ωB97X-D3(BJ) run on the gas-phase ligand exchange In(CH3)3 + GeH4 → InH(CH3)2 + GeH3CH3 finished: ΔS of reaction at 1 bar and 298 K = 2.2 J/(mol K), ZPE contribution to the enthalpy of reaction = 1.8 kJ mol⁻¹
ωB97X-D3(BJ) run on insertion channel of the gas-phase SiCl₂ + Nb(CH₃)₃Cl₂ reaction leading to Nb(SiCl₃)(CH₃)₃Cl finished: ΔS of reaction at 1 bar and 298 K = -183.0 J/(mol K), ZPE contribution to the enthalpy of reaction = 6.8 kJ mol⁻¹
ωB97X-D3(BJ) run on gas-phase reaction ScHCl₂ + H₂ → ScH₂Cl + HCl finished: ΔS of reaction at 1 bar and 298 K = 21.6 J/(mol K), ZPE contribution to the enthalpy of reaction = 0.5 kJ mol⁻¹
ωB97X-D3(BJ) run on abstraction reaction CoH(PF₃)₄ + CH₃ → Co(PF₃)₄ + CH₄ in the gas phase finished: ΔS of reaction at 1 bar and 298 K = 13.3 J/(mol K), ZPE contribution to the enthalpy of reaction = 15.7 kJ mol⁻¹
ωB97X-D3(BJ) run on insertion channel of the gas-phase GeH₂ + HfI₄ reaction leading to Hf(GeH₂I)I₃ (remark: the bond is only partly broken in the product) finished: ΔS of reaction at 1 bar and 298 K = -143.4 J/(mol K), ZPE contribution to the enthalpy of reaction = 12.5 kJ mol⁻¹
ωB97X-D3(BJ) run on gas-phase reaction SiH₃N(CH₃)₂ + H₂O₂ → SiH₃OOH + HN(CH₃)₂ finished: ΔS of reaction at 1 bar and 298 K = 4.0 J/(mol K), ZPE contribution to the enthalpy of reaction = 2.8 kJ mol⁻¹
ωB97X-D3(BJ) run on homogeneous gas reaction in which GeH₄ and AlI₃ swap ligands to yield GeH₃I and AlHI₂ finished: ΔS of reaction at 1 bar and 298 K = 26.0 J/(mol K), ZPE contribution to the enthalpy of reaction = -0.2 kJ mol⁻¹
ωB97X-D3(BJ) run on gas-phase abstraction from IrH(CO)₄ by atomic oxygen to form Ir(CO)₄ and OH finished: ΔS of reaction at 1 bar and 298 K = 22.0 J/(mol K), ZPE contribution to the enthalpy of reaction = -0.7 kJ mol⁻¹
ωB97X-D3(BJ) run on Sn(N(CH₃)₂)3(SiH₃) + SiH₃N(CH₃)₂ product channel of the gas-phase Sn(N(CH₃)₂)4 + Si₂H₆ reaction finished: ΔS of reaction at 1 bar and 298 K = 35.6 J/(mol K), ZPE contribution to the enthalpy of reaction = 2.8 kJ mol⁻¹
ωB97X-D3(BJ) run on homogeneous gas reaction in which TaBr₅ and BCl₃ swap ligands to yield TaBr₄Cl and BBrCl₂ finished: ΔS of reaction at 1 bar and 298 K = 17.3 J/(mol K), ZPE contribution to the enthalpy of reaction = -0.2 kJ mol⁻¹
PBE0-D3(BJ) run on gas-phase reaction ZrCl4 + NH3 → ZrCl3(NH2) + HCl (remark: not checked against measurements) finished: reaction entropy ΔS_r (298 K, 1 bar) = 25 J/(mol K)
ωB97X-D3(BJ) run on gas-phase protolysis Ru(MeCp)2 + HCOOH → Ru(HCOO)(MeCp) + MeCpH, MeCpH: 1-methylcyclopentadiene finished: ΔS of reaction at 1 bar and 298 K = 46.1 J/(mol K), ZPE contribution to the enthalpy of reaction = -6.6 kJ mol⁻¹
ωB97X-D3(BJ) run on gas-phase reaction Zr(OH)F₃ + H₂O → Zr(OH)₂F₂ + HF finished: ΔS of reaction at 1 bar and 298 K = 3.0 J/(mol K), ZPE contribution to the enthalpy of reaction = -4.4 kJ mol⁻¹
ωB97X-D3(BJ) run on the gas-phase protolysis Al(C2H5)2Cl + HCl → Al(C2H5)Cl2 + C2H6 finished: ΔS of reaction at 1 bar and 298 K = 7.5 J/(mol K), ZPE contribution to the enthalpy of reaction = 13.2 kJ mol⁻¹
ωB97X-D3(BJ) run on homogeneous gas reaction in which ReCl₅ and BH₃ swap ligands to yield ReHCl₄ and BH₂Cl finished: ΔS of reaction at 1 bar and 298 K = 32.7 J/(mol K), ZPE contribution to the enthalpy of reaction = 3.6 kJ mol⁻¹
ωB97X-D3(BJ) run on gas-phase reaction GeHF₃ + HF → GeF₄ + H₂ finished: ΔS of reaction at 1 bar and 298 K = -34.5 J/(mol K), ZPE contribution to the enthalpy of reaction = -12.4 kJ mol⁻¹
ωB97X-D3(BJ) run on gas-phase reaction MoO2Br2 + SiH(OSiH3)3 → MoH(O)2Br + SiBr(OSiH3)3, second reactant: a molecular model of a hydride; surface modeled: silica finished: ΔS of reaction at 1 bar and 298 K = 15.6 J/(mol K)
ωB97X-D3(BJ) run on gas-phase ligand exchange Rh(Me-amd)(CO)2 + SiH3N(CH3)2 → Rh(N(CH3)2)(CO)2 + SiH3N(C(CH3)(NCH3))(CH3), Me-amd: N,N'-dimethylacetamidinate finished: ΔS of reaction at 1 bar and 298 K = 4.5 J/(mol K), ZPE contribution to the enthalpy of reaction = 0.2 kJ mol⁻¹
ωB97X-D3(BJ) run on abstraction reaction NbI₅ + SiCl₃ → NbI₄ + SiCl₃I in the gas phase finished: ΔS of reaction at 1 bar and 298 K = -6.3 J/(mol K), ZPE contribution to the enthalpy of reaction = 2.3 kJ mol⁻¹
ωB97X-D3(BJ) run on gas-phase protonolysis Nb(N(CH₃)₂)5 + HI → Nb(N(CH₃)₂)4I + HN(CH₃)₂ finished: ΔS of reaction at 1 bar and 298 K = 51.5 J/(mol K), ZPE contribution to the enthalpy of reaction = 13.9 kJ mol⁻¹
ωB97X-D3(BJ) run on gas-phase ligand exchange NbH3Cp2 + AlH3 → NbH4Cp + AlH2Cp finished: ΔS of reaction at 1 bar and 298 K = 73.9 J/(mol K), ZPE contribution to the enthalpy of reaction = -8.2 kJ mol⁻¹
ωB97X-D3(BJ) run on gas-phase reaction GeH₂Cl₂ + H₂ → GeH₃Cl + HCl finished: ΔS of reaction at 1 bar and 298 K = 19.7 J/(mol K), ZPE contribution to the enthalpy of reaction = 6.9 kJ mol⁻¹
ωB97X-D3(BJ) run on gas-phase ligand exchange Al(CH3)2Cl + Al(N(CH3)2)3 → Al(N(CH3)2)(CH3)Cl + Al(N(CH3)2)2(CH3) finished: ΔS of reaction at 1 bar and 298 K = 11.7 J/(mol K), ZPE contribution to the enthalpy of reaction = 2.1 kJ mol⁻¹
PBE0-D3(BJ) run on the gas-phase reaction Ti(SiH3)(OMe)3 → Ti(OMe)3 + SiH3 (remark: not checked against measurements) finished: reaction entropy ΔS_r (298 K, 1 bar) = 171 J/(mol K)